Computed values

We ran r2SCAN on an O atom (bonded to 2 In and 2 Zn at 1.90 to 2.21 Å) in amorphous InGaZnO4 generated with a cooling rate of 3 K/ps (defect-free, quenched sample 7) (remark: such values missed their lab check; a learned potential made the glass) and found that its quadrupole coupling C_Q of ¹⁷O is -2.79 MHz and its field-gradient asymmetry η is 0.26.
When Al replacing Si adjacent to Ge replacing Si (Al_Si–Ge_Si) in α-quartz silica (charge 0, spin 1/2, about C1 symmetry, nucleus: O with 1 Si at 1.59 Å and 1 Al at 1.69 Å, 2.72 Å from the atom with the most spin) is calculated with HSE06 (remark: HSE06, which gave the structure, may spread the hole too far), the net p spin on the atom (in its PAW sphere) is 0.048 electrons.